First-principles data

Q: What does HSEsol give for the (1 1 0) surface plane of Ir4Zn5 (I4/mmm) (5.6 Å thick)?
A: The work function is 5.29 eV.

Q: What does r2SCAN meta-GGA give for the (1 1 0) surface plane of Mg2Rh3In (P4/mmm) (4.4 Å thick)?
A: The work function is 4.16 eV.

Task: estimate the vdW-DF2 result for the (0 1 0) surface plane of Ba2Zn2Al (C2/m) (9.9 Å thick).
Answer: work function 2.99 eV

Q: What does DFT (PBEsol) give for the (0 0 1) surface plane of La3In2Ga2 (C2/m) (7.8 Å thick)?
A: The work function is 3.22 eV.

Task: estimate the HSE06 hybrid DFT result for a thin (001)-oriented layer of CrPd4 (thickness ≈ 8 Å) (remark: not the ground state).
Answer: work function 4.78 eV

Q: What does HSE06 hybrid DFT give for the (1 0 1) surface plane of Ba3Mg2 (P4/mmm) (8.4 Å thick)?
A: The work function is 2.62 eV.

Task: estimate the DFT-LDA result for a 2D sheet of MgZnBi.
Answer: work function 4.14 eV

Task: estimate the DFT (PBEsol) result for the (10-10) surface plane of CrPdAs (P-62m) (11.2 Å thick).
Answer: work function 4.60 eV

Task: estimate the TM result for a thin (100)-oriented layer of Sc2Te (thickness ≈ 8 Å).
Answer: work function 3.61 eV

Task: estimate the HSE06 hybrid DFT result for the (110) surface of Zr2AuZn (P4/mmm) (4.4 Å film).
Answer: work function 3.82 eV

Q: What does r2SCAN+rVV10 give for the (11-20) surface of CoNi3Cu2 (P3m1) (4.9 Å film)?
A: The work function is 4.43 eV.

Q: What does rev-vdW-DF2 give for the (11-20) surface plane of Hf2CSb (R-3m) (8.5 Å thick)?
A: The work function is 4.36 eV.

Task: estimate the r2SCAN meta-GGA result for C substituting for N (3-fold site) in a sheet of W2N3 (1 in 21) (remark: doubtful).
Answer: work function 7.12 eV

Q: What does HISS give for the (0 0 1) surface plane of Co2Pt2Ni5 (C2/m) (10.8 Å thick)?
A: The work function is 4.47 eV.

Task: estimate the HSE06 hybrid DFT result for the (101) surface of Ta4VMn5 (P4/mmm) (8.8 Å film).
Answer: work function 3.81 eV

Q: What does MS0 give for the (0 1 0) surface plane of Au3Sn2Bi (P21/m) (8.4 Å thick)?
A: The work function is 4.24 eV.

Q: What does r2SCAN+SOC give for the (10-10) surface plane of Zr6SiSb2 (P-62m) (6.5 Å thick)?
A: The work function is 3.68 eV.

Task: estimate the r2SCAN meta-GGA result for the (0 0 1) surface plane of Ta5Ru6Pt (Immm) (12.7 Å thick).
Answer: work function 4.74 eV

Task: estimate the HISS result for the (1 1 0) surface plane of Fe2PtPd (P4/mmm) (3.8 Å thick) (remark: doubtful: the run may have ended in a false, metastable or unconverged electronic or spin state).
Answer: work function 4.78 eV

Q: What does HSE06 hybrid DFT give for the (0 1 0) surface plane of Ag7Zn2Ga2 (Imm2) (11.7 Å thick) (remark: doubtful)?
A: The work function is 4.16 eV.

Task: estimate the r2SCAN meta-GGA result for the (1 1 0) surface plane of ZrAu2Ga (Fm-3m) (9.3 Å thick).
Answer: work function 4.66 eV

Q: What does DFT (PBEsol) give for the (1 1 0) surface plane of half-Heusler ScNiSb (F-43m) (6.4 Å thick)?
A: The work function is 4.06 eV.

Task: estimate the DFT-LDA result for the (10-11) surface plane of Mg2In7 (P-31m) (8.4 Å thick).
Answer: work function 3.96 eV

Task: estimate the DFT (PBEsol) result for the (0 0 1) surface plane of Ir2Ni (I4/mmm) (5.4 Å thick).
Answer: work function 5.69 eV